With hybrid DFT (HSE06), we obtain for Hf on Si's site next to interstitial O in α-quartz SiO2 (P3221) (charge -1, spin 1/2, about C1 symmetry, nucleus: O with 1 Si at 1.79 Å, 1 Hf at 2.04 Å and 1 O at 2.05 Å, part of the defect and with the most spin) a principal component of A(¹⁷O) with the smallest absolute value of 65.8 MHz, a ¹⁷O principal hyperfine coupling constant (middle by magnitude) of 66.4 MHz, a principal component of A(¹⁷O) with the largest absolute value of -220 MHz and a core-polarisation term of the isotropic ¹⁷O HFCC of 82.1 MHz.